Calculated properties

| formula | symmetry | system | functional | remark | formation energy per atom [eV/atom] |
|---|---|---|---|---|---|
| orthorhombic V2Ni3 | Cmcm | - | DFT-PBEsol | - | -0.19 |
| trigonal GaAl2N2As | P3m1 | - | PET-OMAD-S (machine-learned potential) | - | -0.68 |
| rhombohedral InGa6Sb5As2 | R3m | - | DFT-PBEsol | - | -0.15 |
| tetragonal Rb2NiH4 | I4/mmm | - | SCAN | doubtful: it includes the strain energy of another functional's geometry | -0.25 |
| tetragonal Zr2PdAu3 | P4mm | - | DFT-r2SCAN | - | -0.74 |
| tetragonal Sr2ZrO2S2 | I4/mmm | - | DFT-PBEsol | - | -2.72 |
| orthorhombic CrCu5 | Cmmm | - | r²SCAN+rVV10 | doubtful: it includes the strain energy of another functional's geometry | 0.11 |
| HfZrSe4 | P2/m | - | OFR2 | doubtful: it includes the strain energy of another functional's geometry | -1.46 |
| tetragonal SmCoSn | P4/nmm | - | PET-OMat-S (machine-learned potential) | - | -0.47 |
| orthorhombic Y2Cu2Ge | Cmmm | - | AM05 | doubtful: it includes the strain energy of another functional's geometry | -0.45 |
| tetragonal FrLiHgS2 | I-4m2 | - | DFT-PBEsol | - | -0.90 |
| Au2Si | Fm-3m | - | DFT-HSE06 | - | 0.09 |
| monoclinic TaCu5 | C2/m | - | MACE-MPA-0 (machine-learned potential) | - | 0.10 |
| Ti3RuZn2 | I4/mmm | I4/mmm order with 67% unlike pairs | DFT-r2SCAN | - | -0.38 |
| TaPdAg | I4mm | - | RPA@r²SCAN | - | -0.01 |
| cubic Fr2PdF6 | Fm-3m | - | PET-MAD-S 1.6 (machine-learned potential) | - | -2.40 |